Nb2TaAu2 in Fmmm / r²SCAN / a-axis length: 4.804 Å / b-axis length: 4.805 Å / c: 15.30 Å / density ρ: 14.31 g/cm³ / average distance from each atom to its closest neighbor: 2.841 Å / average distance from Nb to its 14 nearest neighbors: 3.036 Å
Au2Ag3 in C2/m, monoclinic, (001) facet, 4.5 Å film / PET-OMAD-S (machine-learned potential) / surface formation energy: 1.27 J/m^2
scheelite-type potassium pertechnetate, (001) facet, 9.4 Å film / r²SCAN / average distance from each atom to its closest neighbor: 1.888 Å / z_max − z_min of the slab's atomic positions: 8.170 Å / min. internuclear distance: 1.704 Å
ZrTiGe in I4/mmm, tetragonal / PET-OMat-S (machine-learned potential) / cell volume per atom: 18.2 Å³/atom
W3Al8, slab cut parallel to the (100) plane, about 13 Å thick ({320} on the underlying tetragonal axes), with Ti for the outermost Al / GGA-PBEsol / average distance from each atom to its closest neighbor: 2.643 Å / distance between the outermost atomic planes: 12.92 Å / shortest interatomic distance between a substituted site and the remainder of the film: 2.672 Å
HgGeF6 in R-3 / HSE / a-axis length: 5.341 Å / c: 14.22 Å
Ag2HgGeS2Te2 in Fmm2, orthorhombic, bromine on the tellurium site, 1 in 8 / HSEsol / electronic density of states near the Fermi level (within about 0.4 eV): 0.141 states/eV per atom
In2Ga2P3As in Cm, monoclinic, lead on the indium site (next to 4 P), 1 in 8 / HSE (remark: doubtful: it includes the strain energy of another functional's geometry) / ΔE_sub: 1.88 eV
RuSbAs in P21/c, (010) surface, 12.8 Å film / LDA / EA: 4.94 eV
RaPo3 in P4/mbm, (100) surface, 8.2 Å film / r²SCAN / calculated bandgap: 0.96 eV
α-cristobalite silica, (001) facet, 7.0 Å film / HSE / E_vac − E_VBM: 9.29 eV [measured: SiO2 (amorphous): ionisation energy = 9.4 eV]
ZrRuSb in F-43m, cubic, (110) facet, 19.9 Å film / LDA / WF: 4.22 eV